First-principles data

gallium aluminum nitride GaAlN$_{2}$ in No. 33, temperature: 300 by Boltzmann equation in r2SCAN => average κ$_{L}$ at 300 K (BTE, r2SCAN) 110.19 W m-1 K-1, lowest principal lattice thermal conductivity at 300 K from the phonon Boltzmann equation with r2SCAN force constants 109.41 W m-1 K-1, κ$_{L}$,max/κ$_{L}$,min at 300 K (r2SCAN, BTE) 1.01, mean phonon Γ/ω at 300 K (r2SCAN BTE) 0.32 %, relative coherence contribution to the lattice thermal conductivity at 300 K (BTE, r2SCAN) 0.13 %
Ba2InSbO6 in Fm-3m by r2SCANh => ΔE$_{f}$ -2.42 eV per atom
bismuth diselenide (BiSe$_{2}$) in No. 12 by r2SCAN+rVV10 => modulus of rigidity 16 GPa, modulus of elasticity in tension 40 GPa
intermetallic Sc$_{3}$MgAu$_{4}$ in No. 166 by Ziman's formula (on r2SCAN's electron-phonon coupling, with PBEsol's spin-orbit correction) => temperature coefficient of the phonon-limited resistivity at 300 K (r2SCAN, with any spin-orbit correction) 0.341 % per K